Calculated properties

r²SCAN+rVV10 predicts that tris(acetylacetonato)rhodium adsorbed on a full inhibitor layer of (dimethylamino)trimethylsilane (bound by SiMe3(NMe2) → SiC5H14N* + ½ H2; 1.9 per nm²), less one molecule per cell, on bare (0001) face of ruthenium (1.57 nm² periodic slab model) (remark: not checked against measurements) has an energy of molecular adsorption, with negative values meaning bound of -2.10 eV.

transition-state theory on optB88-vdW//r²SCAN+rVV10 gives the reaction O-H* + Mo(MeCp)(CO)2(NO) → O-Mo(CO)2(NO)* + MeCpH (Mo(MeCp)(CO)2(NO) = dicarbonyl(methylcyclopentadienyl)(nitrosyl)molybdenum) at a full inhibitor layer of bis(dimethylamino)dimethylsilane (bound by SiMe2(NMe2)2 + H* → SiC4H12N* + C2H7N; 2.1 per nm²), less one molecule per cell, on amorphous SiO2 with 4.1 OH per nm² (1.45 nm² cell, gas at 10 Pa) (remark: not checked against measurements; a higher saddle may lie on the way; an unconfirmed saddle; one patch of a glass that a learned potential made; the reference layer relaxed to a lower form; the slab has a lower form; with estimated vibrations) an Arrhenius parameter E_a for the rate constant from the adsorbed state at 250 °C of 1.70 eV, a log10(k/s⁻¹) from the adsorbed state at 250 °C of -4.5, a log10(k_−1/s⁻¹) for the reverse step at 250 °C of 3.0 and a log10 of the probability of reaction per gas-surface collision at 250 °C of -13.7.

r²SCAN+rVV10 gives the reaction ZrCp(NMe2)3 → Zr(C5H5)(NMe2)2* + NMe2* (ZrCp(NMe2)3 = (cyclopentadienyl)tris(dimethylamido)zirconium) at a full inhibitor layer of (dimethylamino)trimethylsilane (bound by SiMe3(NMe2) → SiC5H14N* + ½ H2; 2.0 per nm²) on bare (110) face of tungsten (1.48 nm² periodic slab model) (remark: an unconfirmed saddle; the inhibitors move aside, over an unknown barrier) a TS bond length of the reacting Zr–N pair of 3.00 angstrom and a TS bond length of the reacting N–W pair of 2.35 angstrom.

transition-state theory on ωB97M-V//r²SCAN+rVV10 predicts that the reaction [C3H3N2]H* + HfCl4 → [C3H3N2]HfCl3* + HCl at a full inhibitor layer of imidazole (bound by imidazole + OH* → C3H3N2* + H2O; 3.3 per nm²) on amorphous HfO2 surface bearing 6.7 OH groups per nm² (at a gas pressure of 10 Pa, in a 1.19 nm² simulation cell) (remark: not checked against measurements; an unconfirmed saddle; one patch of a glass that a learned potential made; with estimated vibrations) has a log10 of the net turnover frequency in s⁻¹ at 150 °C, neglecting competing reactions of -14.5, a log10 of the net turnover frequency in s⁻¹ at 250 °C, neglecting competing reactions of -9.2 and a log10 of the net turnover frequency in s⁻¹ at 350 °C, neglecting competing reactions of -5.7.

ωB97M-V//r²SCAN+rVV10 gives the reaction O-H* + Ru(C6H6)(chd) → O-Ru(chd)(C6H6·H)* (Ru(C6H6)(chd) = (benzene)(1,3-cyclohexadiene)ruthenium) on hydroxylated m-ZrO2(-111) with 4.5 bridging OH/nm² (1.33 nm² periodic slab model) (remark: not checked against measurements) a reaction energy with the products still adsorbed and the surface annealed, referenced to the separated reactants of 0.44 eV.

transition-state theory on r²SCAN+rVV10 predicts that the reaction Mo(CO)6 → Mo(CO)5* + CO* at a full inhibitor layer of iodoethane (bound by EtI → C2H5* + I*; 1.7 per nm²) on bare TiN(100) (1.78 nm² cell, gas at 10 Pa) (remark: not checked against measurements; its electronic state is in doubt; the inhibitors move aside, over an unknown barrier; with estimated vibrations) has an Arrhenius parameter E_a for the rate constant from the adsorbed state at 250 °C of 0.99 eV, a lg(A/s⁻¹) for the forward reaction of the adsorbed reactant, T = 250 °C of 13.1, a log10(k/s⁻¹) from the adsorbed state at 250 °C of 3.5, a log10(k_−1/s⁻¹) for the reverse step at 250 °C of 6.2 and a log10(forward TOF / s⁻¹) at 250 °C, without the back reaction of 2.2.

transition-state theory on HSE06-D3(BJ)//r²SCAN+rVV10 gives the reaction Ru(dmpd)2 → Ru(dmpd)* + dmpd* (Ru(dmpd)2 = bis(2,4-dimethylpentadienyl)ruthenium) on amorphous Al2O3 surface bearing 7.2 OH groups per nm² (at a gas pressure of 10 Pa, in a 2.22 nm² simulation cell) (remark: r2SCAN+rVV10 missed its lab check on sticking probabilities; a higher saddle may lie on the way; an approximate top, which may be no true saddle; one patch of a glass that a learned potential made; other bonds change too; the product can fall back, so it assumes a further step that takes 1 s; the slab has a lower form; with estimated vibrations) a log10 of the net turnover frequency in s⁻¹ at 150 °C, neglecting competing reactions of -27.5, a log10 of the net turnover frequency in s⁻¹ at 250 °C, neglecting competing reactions of -24.8, a log10 of the net turnover frequency in s⁻¹ at 350 °C, neglecting competing reactions of -23.2 and a log10 of the net turnover frequency in s⁻¹ at 450 °C, neglecting competing reactions of -22.1.

transition-state theory on r²SCAN+rVV10 predicts that the reaction C4H9S* + H2O → Et2S + OH* at a full inhibitor layer of diethyl sulfide (bound by Et2S → C4H9S* + ½ H2; 2.7 per nm²) on bare (111) face of copper (at a gas pressure of 10 Pa, in a 1.48 nm² simulation cell) (remark: this method missed its lab check on layers' densities and losses) has a log10 of the net turnover frequency in s⁻¹ at 150 °C, neglecting competing reactions of -0.5, a log10 of the net turnover frequency in s⁻¹ at 250 °C, neglecting competing reactions of -0.2, a log10 of the net turnover frequency in s⁻¹ at 350 °C, neglecting competing reactions of 0.0 and a log10 of the net turnover frequency in s⁻¹ at 450 °C, neglecting competing reactions of 0.2.